Computed values

Formula & Space group & Method & Result & measured \\
\hline
monoclinic SiI2Cl & C2/m & rev-vdW-DF2 & ΔHf -0.6 eV atom⁻¹ & - \\
cubic NbRe & Pm-3m & PBE & K0 266 GPa & - \\
Li5V4O9 & P1 & r²SCAN+U & ΔHf -2.5 eV atom⁻¹ & - \\
orthorhombic VRuP & Pnma & r2SCAN & maximum local magnetic moment 1.60 μB; volume magnetization μ0M 0.00 T; abs(P(EF)) 0.0 %; FM stabilisation energy against the most favourable competing order -80 meV per magnetic atom & - \\
tetragonal TlCrF3 & I4/mcm & r²SCANh & ΔHf -2.5 eV atom⁻¹ & - \\
monoclinic Ca(ClO4)2 & C2/c & r²SCAN+rVV10 & net magnetic moment μ 0.0 μ_B/atom & - \\
tetragonal LiMnAs & P4/nmm & r²SCAN+rVV10 & ΔHf -0.7 eV atom⁻¹ & - \\
orthorhombic BaCeO3 & Pnma & r2SCAN & net magnetic moment μ 0.0 μ_B/atom & - \\
monoclinic Ce2Cr4Al3C3 & C2/m & r2SCAN & theoretical density 5.85 g/cc; energy relative to the most stable decomposition products -15 meV/atom; E_coh 4.91 eV atom⁻¹; D(EF) 0.31 per eV per atom & - \\
NbZn & Pm-3m & r2SCAN & net magnetic moment μ 0.0 μ_B/atom & - \\
triclinic Cs4EuSi2Te6 & P1 & PBE & theoretical density 4.39 g/cc; energy relative to the most stable decomposition products 23 meV/atom; E_coh 3.06 eV atom⁻¹ & - \\
trigonal LiScCu2Sb2 & P-3m1 & r2SCAN & ΔHf -0.5 eV atom⁻¹ & - \\
Li2AlB2F2 & R3m & PBE & calculated VBM–CBM gap 0.0 eV & - \\
orthorhombic KHg4 & Cmcm & r2SCAN & theoretical density 9.15 g/cc; energy relative to the most stable decomposition products 68 meV/atom; E_coh 0.70 eV atom⁻¹; D(EF) 0.35 per eV per atom & - \\
tetragonal Mn3RhB & P4mm & PBE & ΔHf 0.1 eV atom⁻¹ & - \\
rhombohedral Lu3Ir7B2 & R-3m & PBE & atomic volume 16 A^3/atom & - \\
tetragonal Mo4TcGeB2 & I4/mcm & r2SCAN & net magnetic moment μ 0.0 μ_B/atom & - \\
LiCaP & Pnma & PBE & ΔHf -1.1 eV atom⁻¹ & - \\
orthorhombic BaScS2Cl & Pnma & HSE06 & calculated lowest direct bandgap 2.05 eV & - \\
monoclinic CrVICl3 & C2/c & r²SCAN+U+rVV10 & net magnetic moment μ 0.0 μ_B/atom & - \\
monoclinic BaB2OF6 & C2/c & PBE & theoretical density 3.49 g/cc; energy relative to the most stable decomposition products 5 meV/atom; E_coh 5.61 eV atom⁻¹ & - \\
LaMn3Cr4O12 & Im-3 & r²SCAN+U & shear modulus of elasticity 114 GPa; elastic modulus (E) 290 GPa & - \\
RbSbF6 & P1 & PBE & atomic volume 36 A^3/atom & - \\
rhombohedral FeCrO3 & R3c & r²SCAN+U & theoretical density 5.22 g/cc; energy relative to the most stable decomposition products 8 meV/atom & FeCrO3 (R-3c): density = 5 g/cm³ \\